{"formula": "*SiHI₂ → *SiHI + *I on CoSi₂(111) (Si-terminated)", "xc": "harmonic transition-state theory on rev-vdW-DF2", "remark": "this method missed its lab check on barriers", "log10 k_fwd (s⁻¹) at 200 °C": 12.3, "log10 k_fwd (s⁻¹) at 300 °C": 12.3, "log10 k_fwd (s⁻¹) at 400 °C": 12.3, "base-10 logarithm of the per-site reverse rate constant in s⁻¹ at 300 °C and unit coverages": 8.1}
{"formula": "bare W(110)", "case": "C atom (in C6H5CoO; bonded to O and Co, and to 3 W of the surface) of the adsorbed product of the step CoCp(CO)2 → Co(C5H5)(CO)* + CO*, coverage 0.88 per nm²", "xc": "r2SCAN+rVV10", "remark": "the product may have lower forms", "bonded C–O distance [Å]": 1.32, "bonded C–Co distance [Å]": 1.92, "minimum adsorbate–substrate bond length d(C–W) [Å]": 2.09, "longest C–W bond length to the surface [Å]": 2.27, "height above the topmost non-hydrogen atom of the adsorbate-free surface [Å]": 1.5}
{"formula": "fluorinated rutile SnO₂(110) surface (4.7 terminal F/nm², 4.7 bridging F/nm²)", "case": "surface Sn atom (bonded to F and 5 O; 1.9 Å below the surface's top heavy atom; one of 6 alike)", "xc": "PBEsol ΔSCF on r2SCAN+rVV10 geometries", "remark": "its lab check passed, but had no case like this; its calibration, in a metal, may not carry over", "Sn 3d5/2 photoelectron peak position on a vacuum-referenced binding-energy scale calibrated with one experimental line [eV]": 494.19}
{"formula": "IGZO (InGaZnO₄)", "sg": "P2/m", "case": "Ga-vacancy pair (Ga_{Zn}–v_{In}), Ga and Zn ordered in rows, charge -1, spin 1/2, on the In site with 6 O at a mean 2.19 Å, about Cs symmetry, nucleus: In with 6 O at 2.15 to 2.21 Å, 3.83 Å from the atom with the most spin", "xc": "DD-PBE0 on HSE06 geometries", "remark": "the isotropic part lacks core polarization", "Fermi contact hyperfine parameter a of ¹¹⁵In [MHz]": -2.15, "¹¹⁵In anisotropic HF coupling A_aniso (A∥ = A_iso + 2A_aniso) [MHz]": 0.39}